Calculated properties

wurtzite Si$_{0.5}$Ge$_{0.5}$ in P6$_3$mc, (11-20) surface, 5.9 Å film, hydrogen-capped; GGA-PBE; E$_{surf}$ with the bulk solid and H$_2$ molecules as reference states 0.233 J m⁻²